1. dissociation of adsorbed SiCl3 into adsorbed SiCl2 and Cl on Ru(0001): harmonic transition-state theory on RPBE//rev-vdW-DF2 log10 k_fwd (s⁻¹) at 200 °C 10.7, log10 k_fwd (s⁻¹) at 300 °C 11.1, log10 k_fwd (s⁻¹) at 400 °C 11.4, common logarithm of the rate constant of the back reaction in s⁻¹ per site, at 300 °C and unit coverages 4.4
2. dissociation of adsorbed CH2CCHCCH into adsorbed CHCCHCCH and H on Mo(321): harmonic transition-state theory on r²SCAN+rVV10//rev-vdW-DF2 (remark: the same calculation in rev-vdW-DF2 missed its lab check on barriers) log10 k_fwd (s⁻¹) at 200 °C 10.3, log10 k_fwd (s⁻¹) at 300 °C 10.8, log10 k_fwd (s⁻¹) at 400 °C 11.1, common logarithm of the rate constant of the back reaction in s⁻¹ per site, at 300 °C and unit coverages 4.7, log₁₀ of the surface reaction probability per collision from the gas phase at 300 °C 0.0
3. dissociation of adsorbed CH3NC(CH3)NC into adsorbed CH2NC(CH3)NC and H on Ir(111): harmonic transition-state theory on rev-vdW-DF2 (remark: this method missed its lab check on barriers) log10 k_fwd (s⁻¹) at 200 °C 8.6, log10 k_fwd (s⁻¹) at 300 °C 9.4, log10 k_fwd (s⁻¹) at 400 °C 9.9, common logarithm of the rate constant of the back reaction in s⁻¹ per site, at 300 °C and unit coverages 5.0